Calculated properties

When an orthorhombic MgPb4S4Se(100) slab [Imm2, no. 44] (8.1 Å slab) is calculated with HSE06 hybrid DFT, the computed lowest direct bandgap is 2.113 eV. When the (10-10) surface of MgCdZnS3 [P63mc] (6.9 Å film) is calculated with DFT-LDA, the computed lowest direct bandgap is 0.284 eV. When a nanosheet of monoclinic Sn3PtS8 [P2/m, no. 10] (1 monolayer) is calculated with HSE06+D3, the computed lowest direct bandgap is 2.622 eV. When a monoclinic ordered In0.8Al0.2N(010) slab [Cm, no. 8] (5.1 Å slab) is calculated with HISS, the computed lowest direct bandgap is 1.955 eV.